First-principles data

With r²SCAN, we obtain for a Zn atom (bonded to 3 O; to 4 O without the defect; 1.69 Å from the defect) at an O vacancy holding one H (charge -1; as H on metal; the missing O was bonded to 2 In and 1 Zn; nearest metals Zn at 1.7 Å, In at 1.7 Å, In at 2.3 Å, Zn at 3.2 Å and In at 3.3 Å) in low-density amorphous InGaZnO4 (5.53 g/cm³) (remark: such values missed their lab check; a learned potential made the glass; metals trap two of the electrons, and in HSE06 such forms are almost never as stable as charge +1; the sign means little, as η is near 1) a quadrupole coupling C_Q of ⁶⁷Zn of -10.5 MHz and a field-gradient asymmetry η of 0.98.